Simulation summary

AgCuIn2Te4 [I-42m], element: Cu by r2SCAN+rVV10, harmonic -> RMS displacement of Cu along one axis at 298 K (r2SCAN+rVV10) 0.146 Å
LiCuIn2Te4 [I-42m], element: Cu by r2SCAN+rVV10, harmonic -> RMS displacement of Cu along one axis at 298 K (r2SCAN+rVV10) 0.147 Å